With r2SCAN+rVV10, we obtain for Cs₂PaF₆ [P-3m1, No. 164] (remark: the magnetic order is undecided) a magnetic moment of 0.11 μB/atom.
Calculations on Sc₂MgIr₃ [P-3m1, No. 164] with DFT (r2SCAN) yield a magnetic moment of 0.00 μB/atom.
Calculations on Tb₂Mg [I4/mmm, No. 139] with DFT (r2SCAN) (remark: 4f moments left out) yield a magnetic moment of 0.27 μB/atom.
Calculations on LaBiO₄ [C2/c, No. 15] with DFT (r2SCAN) yield a magnetic moment of 0.00 μB/atom.
With optB86b-vdW, we obtain for baddeleyite-type NbON [P21/c] a magnetic moment of 0.00 μB/atom.
With DFT (r2SCAN), we obtain for Ag4Ga [P21/m] a magnetic moment of 0.00 μB/atom.
With DFT (r2SCAN), we obtain for ZrTi₂Sb [Cmcm, No. 63] a magnetic moment of 0.00 μB/atom.
With DFT (r2SCAN), we obtain for V₂Ru₂Ge [R-3m, No. 166] a magnetic moment of 0.00 μB/atom.
Calculations on HgCdS₂ [P3m1, No. 156] with r2SCAN+rVV10 yield a magnetic moment of 0.00 μB/atom.
With DFT (r2SCAN), we obtain for Sr₃CaIrO₆ [R-3c, No. 167] (remark: the magnetic order is undecided) a magnetic moment of 0.09 μB/atom.
Calculations on MnIr₅ [P2/m, No. 10] with r2SCAN+rVV10 yield a magnetic moment of 0.00 μB/atom.
Calculations on Cs2HgSe2 [I4/mmm] with hybrid DFT (HSE06) yield a magnetic moment of 0.00 μB/atom.